## ordered Hf₀.₅Zr₀.₅O₂ (space group P1̄), point defect Ag_{Zr}, ordered alloy, chemical potentials referenced to the elemental phases
rev-vdW-DF2 with HSE06 band edges results
remark: not checked against measurements
formation energy with Fermi level in mid gap: 10.81 eV
most stable charge with Fermi level in mid gap: -2 e

## wurtzite gallium nitride, point defect Os_{Ga}, charge +3, spin 1, about C3v symmetry, nucleus: Ga with 4 N at 1.94 to 1.96 Å, 4.55 Å from the atom with the most spin, mean of 3 alike
r2SCAN on HSE06 geometries results
remark: the sign means little, as η is near 1
quadrupole coupling eQVzz/h of ⁶⁹Ga: -5.93 MHz